DFT results

DFT (r2SCAN) predicts that V5Te4 [C2/m] has a maximum atomic magnetic moment μ_max of 2.30 μB, a spontaneous magnetization of 0.17 T and a spin polarization ratio at the Fermi energy (absolute value) of 44 %.
DFT (r2SCAN) predicts that CoLiTi2 [#225] has a magnetic moment of 0.00 μB per atom.
DFT (r2SCAN) gives Ni3Pt3Ti2 [#194] a mean atomic volume of 13.4 Å³ per atom.
a calculation of effective masses (r²SCAN on HSE06's structure, without spin-orbit coupling) predicts that CaO6PbTe [#149] has an average hole effective mass of 6.34 m_0, a conduction-band density of states effective mass of 0.43 m_0, a minimum directional electron effective mass of 0.39 m_0, a largest principal value of the conduction-band effective mass tensor of 0.59 m_0, an energy separation to the next conduction band at the CBM of 2.99 eV and a m*_DOS,h of 8.88 m_0.
hybrid DFT (HSE06) gives IOTm [#129] (remark: 4f levels left out) a calculated energy gap of 4.30 eV.
DFT (r2SCAN) gives Rh4Sc6Sn [#187] a solar absorptivity of a planar surface of 48 %, a plasmonic FOM (−Re ε/Im ε) at 633 nm of 0.00, a power reflection coefficient at 633 nm of 46 %, a daylight transmittance at a film thickness of 10 nm of 27 %, a variation of reflectance R with polarisation at 633 nm of 4 points and an avg. imaginary dielectric constant from band-to-band transitions (800–2500 nm) of 32.8.
DFT (r2SCAN) gives perovskite O3ScTm (remark: 4f moments left out) a magnetic moment of 0.00 μB per atom.
DFT (r2SCAN) predicts that Li2O3Si [#36] has an electronic part of the relative permittivity (εel) of 2.56, a wavenumber of the softest optical phonon of 210 cm^-1, a maximum phonon frequency ω_max at Γ (with NAC) of 1147 cm^-1 and an inverse effective dielectric constant (1/ε∞ − 1/ε_0) of 0.225.